Simulation summary

compound & case & functional & remark & result \\
\hline
amorphous SiO$_{2}$ with a surface OH density of 4.1 nm⁻² & band of the C-C stretch of CH bonded to two C and Ru (the higher in wavenumber of 2 such; 2 modes per cell) at the reacting site before the step O-H* + O-Ru(C5H5)* → (O)2Ru* + CpH (earlier: RuCp2 binds at O-H and loses Cp as CpH), 1.5 nm² cell & r²SCAN+rVV10 & such values missed their lab check in r2SCAN+rVV10; one small patch, and a learned potential made the glass & ω$_{harm}$ (intensity-weighted mean) 1371 cm-1; harmonic freq. (deuterated, H → D) 1341 cm-1 \\
β-Si$_{3}$N$_{4}$(0001) functionalized with OH at 6.0/nm² and NH at 6.0/nm² & band of the rock of CH3 bonded to N (mixed with the antisymmetric deformation of CH3 bonded to N; the highest in wavenumber of 3 such; 3 modes per cell) at the reacting site after the step O-H* + Hf(NMe2)4 → O-Hf(NMe2)3* + HNMe2, 1.5 nm² cell & r²SCAN+rVV10 & such values missed their lab check in r2SCAN+rVV10; the product may have lower forms & ω$_{harm}$ (intensity-weighted mean) 1284 cm-1 \\
bare Si(111)-2×2 with adatoms & band of the Si-Si stretch of SiH bonded to two Cl and Si (mixed with the symmetric Si-Cl stretch of Cl bonded to Si; motion of the slab's own bonds; one mode per cell) at the reacting site after the step SiH2Cl2(g) → SiHCl2* + H* (at an adatom and the nearest rest atom (bare Si and bare Si)), 1.5 nm² cell & PBEsol & the product may have lower forms; less sure, as it couples to atoms that were held & vibrational frequency in the harmonic approximation 436 cm-1 \\